Calculated properties

With rigid-ion Morse (force field), we obtain for LN-type O3SnZn a shear modulus (VRH average) of 97.83 GPa, a polycrystalline Young's modulus (Hill) of 248.5 GPa, an elastic stiffness coefficient c11 of 311.4 GPa, an elastic stiffness coefficient c12 of 112.6 GPa, an elastic stiffness coefficient c13 of 116.8 GPa and an elastic stiffness coefficient c33 of 305.6 GPa.

Calculations on In2LaPd4 (I4/mmm, tetragonal) with MACE-MPA-0 (machine-learned potential) yield a shear modulus (VRH average) of 33.28 GPa, a polycrystalline Young's modulus (Hill) of 89.55 GPa, an elastic stiffness coefficient c11 of 150.8 GPa, an elastic stiffness coefficient c12 of 83.14 GPa, an elastic stiffness coefficient c13 of 62.04 GPa and an elastic stiffness coefficient c33 of 153.4 GPa.

With PET-OMAD-S (machine-learned potential), we obtain for As2BrClSr4 (P2/m, monoclinic) a shear modulus (VRH average) of 18.00 GPa, a polycrystalline Young's modulus (Hill) of 45.11 GPa, a largest normal-mode wavenumber at the simulation cell's Brillouin-zone center of 173.6 cm-1, a ν_VRH of 0.253, an aggregate compressional wave velocity V_P of 3.641 km/s and a polycrystalline transverse sound velocity of 2.093 km/s.

Calculations on Al2BInP4 (Amm2, orthorhombic) with hybrid DFT (HSE06) yield a shear modulus (VRH average) of 53.87 GPa, a polycrystalline Young's modulus (Hill) of 134.8 GPa, a ν_VRH of 0.252, a Vickers hardness (empirical model) of 8.134 GPa, an aggregate compressional wave velocity V_P of 7.049 km/s and a polycrystalline transverse sound velocity of 4.062 km/s.

Calculations on Al3GaN4 (I-42m, tetragonal) with DFT (r2SCAN) yield a shear modulus (VRH average) of 126.6 GPa, a polycrystalline Young's modulus (Hill) of 315.6 GPa, an elastic stiffness coefficient c11 of 302.5 GPa, an elastic stiffness coefficient c12 of 161.1 GPa, an elastic stiffness coefficient c13 of 160.2 GPa and an elastic stiffness coefficient c33 of 301.2 GPa.

Calculations on Zr2TaNb3N2 (Imma) with PET-OMat-S (machine-learned potential) yield a shear modulus (VRH average) of 60.37 GPa, a polycrystalline Young's modulus (Hill) of 163.6 GPa, a largest normal-mode wavenumber at the simulation cell's Brillouin-zone center of 539.4 cm-1, an enthalpy of mixing ΔH_mix from the P4/nmm end members ZrNb2N and ZrTa2N of -1.924 meV/atom, a ν_VRH of 0.355 and an aggregate compressional wave velocity V_P of 5.477 km/s.

With MACE-MPA-0 (machine-learned potential), we obtain for Ca2O4SrZn (Cmcm, orthorhombic) a shear modulus (VRH average) of 51.63 GPa, a polycrystalline Young's modulus (Hill) of 131.0 GPa and a ν_VRH of 0.269.

With PET-OMat-S (machine-learned potential), we obtain for Li6P2SeTe7 (Pm, monoclinic) a shear modulus (VRH average) of 7.25 GPa, a polycrystalline Young's modulus (Hill) of 19.37 GPa, a largest normal-mode wavenumber at the simulation cell's Brillouin-zone center of 374.8 cm-1, a ν_VRH of 0.335, an aggregate compressional wave velocity V_P of 2.778 km/s and a polycrystalline transverse sound velocity of 1.383 km/s.

With MACE-MPA-0 (machine-learned potential), we obtain for GeNi5 (Cmmm, orthorhombic) a shear modulus (VRH average) of 74.09 GPa, a polycrystalline Young's modulus (Hill) of 196.8 GPa, a ν_VRH of 0.328, an aggregate compressional wave velocity V_P of 5.667 km/s, a polycrystalline transverse sound velocity of 2.865 km/s and a θ_D from elastic constants of 427.1 K.

Calculations on Sn2Ti3Zr3 (Pm, monoclinic) with PET-OMAD-S (machine-learned potential) yield a shear modulus (VRH average) of 45.60 GPa, a polycrystalline Young's modulus (Hill) of 119.7 GPa, a largest normal-mode wavenumber at the simulation cell's Brillouin-zone center of 227.5 cm-1, an enthalpy of mixing ΔH_mix from the Pmmn end members Ti3Sn and Zr3Sn of 33.24 meV/atom, a ν_VRH of 0.313 and an aggregate compressional wave velocity V_P of 4.913 km/s.

Calculations on Sb2Se3S (Cm) with PET-OMat-S+D3(BJ) (machine-learned potential) yield a shear modulus (VRH average) of 15.98 GPa, a polycrystalline Young's modulus (Hill) of 40.89 GPa, a largest normal-mode wavenumber at the simulation cell's Brillouin-zone center of 299.7 cm-1, an enthalpy of mixing ΔH_mix from the C2/m end members SbSe2 and SbS2 of 1.702 meV/atom and a ν_VRH of 0.279.

With PET-OMat-S (machine-learned potential), we obtain for CoFePd4 (P4/mmm, tetragonal) a shear modulus (VRH average) of 65.46 GPa, a polycrystalline Young's modulus (Hill) of 169.7 GPa, an elastic stiffness coefficient c11 of 245.9 GPa, an elastic stiffness coefficient c12 of 61.01 GPa, an elastic stiffness coefficient c13 of 110.6 GPa and an elastic stiffness coefficient c33 of 192.6 GPa.

Calculations on F5K2Mn (P4/mmm, tetragonal) with DFT-PBEsol (remark: not the ground state) yield a shear modulus (VRH average) of 9.34 GPa, a polycrystalline Young's modulus (Hill) of 24.83 GPa, an elastic stiffness coefficient c11 of 41.77 GPa, an elastic stiffness coefficient c12 of 6.38 GPa, an elastic stiffness coefficient c13 of 12.68 GPa and an elastic stiffness coefficient c44 of 4.37 GPa.

With PET-OMat-S (machine-learned potential), we obtain for GaNi6Zn8 (R-3, rhombohedral) a shear modulus (VRH average) of 40.15 GPa, a polycrystalline Young's modulus (Hill) of 107.4 GPa, an elastic stiffness coefficient c11 of 170.1 GPa, an elastic stiffness coefficient c12 of 92.50 GPa, an elastic stiffness coefficient c13 of 62.75 GPa and an elastic stiffness coefficient c33 of 214.5 GPa.

With PET-OMAD-S (machine-learned potential), we obtain for Bi6Ca8Sr (R-3, rhombohedral) a shear modulus (VRH average) of 13.41 GPa, a polycrystalline Young's modulus (Hill) of 34.71 GPa, an elastic stiffness coefficient c11 of 59.08 GPa, an elastic stiffness coefficient c12 of 21.71 GPa, an elastic stiffness coefficient c13 of 26.31 GPa and an elastic stiffness coefficient c33 of 24.29 GPa.

Calculations on Mn2V2Cr3Ru (Pmmm) with SevenNet-l3i5 (machine-learned potential) yield a shear modulus (VRH average) of 59.80 GPa, a polycrystalline Young's modulus (Hill) of 163.2 GPa, a largest normal-mode wavenumber at the simulation cell's Brillouin-zone center of 298.7 cm-1, a ν_VRH of 0.364, an aggregate compressional wave velocity V_P of 5.955 km/s and a polycrystalline transverse sound velocity of 2.751 km/s.

Calculations on Al2As8Ga5In (C2, monoclinic) with PET-OMat-S (machine-learned potential) yield a shear modulus (VRH average) of 36.05 GPa, a polycrystalline Young's modulus (Hill) of 89.89 GPa, a largest normal-mode wavenumber at the simulation cell's Brillouin-zone center of 336.5 cm-1, an enthalpy of mixing ΔH_mix from the I-42m end members In3AlAs4 and Ga3AlAs4 of 6.899 meV/atom, a ν_VRH of 0.247 and a Vickers hardness (empirical model) of 5.444 GPa.

Calculations on Cd3Se4TeZn2 (Cm, monoclinic) with hybrid DFT (HSE06) yield a shear modulus (VRH average) of 19.77 GPa, a polycrystalline Young's modulus (Hill) of 52.55 GPa, an enthalpy of mixing ΔH_mix from the Cm end members Cd3Zn2Se5 and Cd3Zn2Te5 of 11.73 meV/atom, a ν_VRH of 0.329, an aggregate compressional wave velocity V_P of 3.760 km/s and a polycrystalline transverse sound velocity of 1.898 km/s.

Calculations on C4MoZr4 (I4/m, tetragonal) with MACE-MPA-0 (machine-learned potential) yield a shear modulus (VRH average) of 135.7 GPa, a polycrystalline Young's modulus (Hill) of 339.1 GPa, an elastic stiffness coefficient c11 of 399.7 GPa, an elastic stiffness coefficient c12 of 141.1 GPa, an elastic stiffness coefficient c13 of 122.9 GPa and an elastic stiffness coefficient c33 of 455.4 GPa.

Calculations on Co3Fe2Pd (P3m1, trigonal) with PET-OMat-S (machine-learned potential) yield a shear modulus (VRH average) of 56.79 GPa, a polycrystalline Young's modulus (Hill) of 144.6 GPa, an elastic stiffness coefficient c11 of 198.7 GPa, an elastic stiffness coefficient c12 of 89.37 GPa, an elastic stiffness coefficient c13 of 41.41 GPa and an elastic stiffness coefficient c33 of 216.4 GPa.

With rVV10, we obtain for Ga2TeS (C2/m) a shear modulus (VRH average) of 14.59 GPa, a polycrystalline Young's modulus (Hill) of 37.24 GPa and a ν_VRH of 0.276.

Calculations on AgAu3Hg2O8 (P-1) with MACE-MPA-0 (machine-learned potential) yield a shear modulus (VRH average) of 29.27 GPa, a polycrystalline Young's modulus (Hill) of 78.54 GPa, a largest normal-mode wavenumber at the simulation cell's Brillouin-zone center of 571.7 cm-1, an enthalpy of mixing ΔH_mix from the I41/a end members Ag2HgO4 and Au2HgO4 of -5.555 meV/atom, a ν_VRH of 0.342 and an aggregate compressional wave velocity V_P of 3.410 km/s.

With MACE-MPA-0 (machine-learned potential), we obtain for Mo2IrPt5 (Amm2) a shear modulus (VRH average) of 118.2 GPa, a polycrystalline Young's modulus (Hill) of 311.5 GPa, a largest normal-mode wavenumber at the simulation cell's Brillouin-zone center of 178.7 cm-1, an enthalpy of mixing ΔH_mix from the P63/mmc end members MoIr3 and MoPt3 of 28.39 meV/atom, a ν_VRH of 0.318 and an aggregate compressional wave velocity V_P of 4.867 km/s.

Calculations on Ca3O5S (Imm2, orthorhombic) with MACE-MPA-0 (machine-learned potential) yield a shear modulus (VRH average) of 31.16 GPa, a polycrystalline Young's modulus (Hill) of 82.43 GPa, a largest normal-mode wavenumber at the simulation cell's Brillouin-zone center of 835.5 cm-1, a ν_VRH of 0.323, an aggregate compressional wave velocity V_P of 6.459 km/s and a polycrystalline transverse sound velocity of 3.305 km/s.